Simulation summary

formula & space group & case & theory & remark & result \\
\hline
Cd4Zn4Se7Te & Pm & neutral Se vacancy (site 5 of 7), 32-atom cell, from the pure elements & GAM & doubtful: it includes the strain energy of another functional's geometry & formation energy 1.75 eV \\
HfNbCSn (11-20) surface & P-3m1 & 8.2 Å film & r²SCAN & - & work function 3.80 eV \\
Ag4Hg2Ge2PS7 & C2 & middle pair & r²SCAN & - & shortest distance between the two P atoms 4.228 Å \\
NbWS2Te2 & - & neutral point defect V_W in a sheet, 36-atom cell & r2SCAN+SOC & doubtful & work function 5.08 eV \\
bridgmanite (MgSiO3) & - & point defect Mo_Mg, 1 in 8 & TPSS & - & net spin moment of the cell 2 μB; largest spin moment on one atom 1.659 μB \\
YPt2Ni3 & P6/mmm & - & r²SCAN & doubtful & spin polarisation near the Fermi level -41.69 %; largest spin moment on one atom 0.635 μB \\
Yb2Ni4As3P & Amm2 & - & HISS & - & density of states within about 0.4 eV of the Fermi level 0.309 states/eV per atom; energy of mixing from YbNi2P2 and YbNi2As2 in the I4/mmm structure -0.575 meV/atom \\
Zr4CoPd (101) surface & P4/mcc & 4.1 Å film & PET-OMat-S (machine-learned potential) & - & surface energy 1.56 J/m² \\